DFT results

Within MS-B86bl, Mo3 Ti5 (P4/mmm, tetragonal) (-1.5% [001] uniaxial strain) is found to have a near-Fermi-level density of states (DOS, window half-width ≈ 0.2 eV) of 1.541 states/eV per atom. Within PBEsol, LaCoGa6 (P4/mmm) is found to have a near-Fermi-level density of states (DOS, window half-width ≈ 0.2 eV) of 0.403 states/eV per atom, an arithmetic mean of the Voigt and Reuss shear moduli of 48.04 GPa, an E_Hill of 123.1 GPa, an elastic stiffness constant C11 of 163.4 GPa, an elastic stiffness constant C12 of 51.45 GPa and an elastic stiffness constant C13 of 64.84 GPa. Ir3 Sc4 (R-3m, rhombohedral) (+1% [11-20] uniaxial strain) was studied in SCAN+rVV10, where its near-Fermi-level density of states (DOS, window half-width ≈ 0.2 eV) equals 0.597 states/eV per atom. Within HSE03, Sn1 Sr1 Zn1 (P-6m2, hexagonal) (lattice fixed to that of SrAgSn) is found to have a near-Fermi-level density of states (DOS, window half-width ≈ 0.2 eV) of 0.505 states/eV per atom. Within MGGAC, MoWPt4 (C2/m) (+0.8% biaxial strain in the (100) plane) is found to have a near-Fermi-level density of states (DOS, window half-width ≈ 0.2 eV) of 0.557 states/eV per atom. S4 Se2 Ta1 V2 (P3m1, trigonal) was studied in r2SCAN+D3(BJ), where its near-Fermi-level density of states (DOS, window half-width ≈ 0.2 eV) equals 0.328 states/eV per atom, its spin polarization P close to the Fermi level equals -8.42 % and its max. atomic spin moment m_s equals 1.025 Bohr magnetons. Ge2 Mo1 Si4 Ti2 (C222, orthorhombic) was studied in PBEsol, where its near-Fermi-level density of states (DOS, window half-width ≈ 0.2 eV) equals 0.303 states/eV per atom. Ag1 Al4 Co3 (P4/mmm, tetragonal) was studied in PBEsol, where its near-Fermi-level density of states (DOS, window half-width ≈ 0.2 eV) equals 0.500 states/eV per atom. Within MVS, TaW3Cu2 (Cmmm) (+1.5% uniaxial strain along [010]) is found to have a near-Fermi-level density of states (DOS, window half-width ≈ 0.2 eV) of 0.689 states/eV per atom. Ga1 Ni5 Ti4 (P4/mmm, tetragonal) was studied in MS1, where its near-Fermi-level density of states (DOS, window half-width ≈ 0.2 eV) equals 0.999 states/eV per atom. Within PBEsol, Au3 Ta1 (Pmmn, orthorhombic) is found to have a near-Fermi-level density of states (DOS, window half-width ≈ 0.2 eV) of 0.327 states/eV per atom, an arithmetic mean of the Voigt and Reuss shear moduli of 68.31 GPa, an E_Hill of 184.6 GPa, a Poisson's ratio (Voigt–Reuss–Hill average) of 0.351, a polycrystalline P-wave velocity of 3.961 km s⁻¹ and a shear sound speed (polycrystalline) of 1.898 km s⁻¹. Co1 Nb5 W4 (P4/mmm, tetragonal) was studied in r2SCAN, where its near-Fermi-level density of states (DOS, window half-width ≈ 0.2 eV) equals 0.682 states/eV per atom. Within LDA, body-centered cubic Ag ([001] axis strained by +3.6%, remaining dimensions unchanged) is found to have a near-Fermi-level density of states (DOS, window half-width ≈ 0.2 eV) of 0.289 states/eV per atom, a mean Fermi speed of 13.63 10⁵ m/s, a strain energy per atom of 5.293 meV per atom and a uniaxial tensile stress (negative in compression) of 3.394 GPa. Within SCAN+rVV10, Bi1 Ga1 In4 P4 (R3m, rhombohedral) (-2% biaxial strain parallel to (0001)) is found to have a near-Fermi-level density of states (DOS, window half-width ≈ 0.2 eV) of 0.151 states/eV per atom. Within PBEsol, alpha-Sr2VO4 (I4/mmm, tetragonal) is found to have a near-Fermi-level density of states (DOS, window half-width ≈ 0.2 eV) of 0.333 states/eV per atom, a spin polarization P close to the Fermi level of 83.35 % and a max. atomic spin moment m_s of 0.708 Bohr magnetons. NiGe2 (C2/m) was studied in PBEsol, where its near-Fermi-level density of states (DOS, window half-width ≈ 0.2 eV) equals 0.332 states/eV per atom, its arithmetic mean of the Voigt and Reuss shear moduli equals 53.18 GPa, its E_Hill equals 139.2 GPa, its Poisson's ratio (Voigt–Reuss–Hill average) equals 0.309, its polycrystalline P-wave velocity equals 5.018 km s⁻¹ and its shear sound speed (polycrystalline) equals 2.640 km s⁻¹.